HSE06 on r2SCAN geometries predicts that an O atom (bonded to 1 Ga and 2 Zn; 2.80 Å from the defect) at an O vacancy holding one H (charge +1; as H on metal; the missing O was bonded to 2 Ga and 1 Zn; nearest metals Ga at 1.9 Å, Zn at 2.7 Å, Ga at 3.1 Å, Zn at 3.2 Å and Ga at 3.3 Å) in low-density a-InGaZnO4 model with ρ = 5.24 g·cm⁻³ (remark: such values missed their lab check; a learned potential made the glass) has a quadrupole coupling C_Q of ¹⁷O of 5.82 MHz.